Simulation summary

compound, space group, method, computed direct gap Eg^dir [eV], theoretical density [g/cc], E_compound − E_competing phases [meV atom⁻¹]
LuGaF6, Fm-3m, r²SCAN0, 10.28, 4.67, 28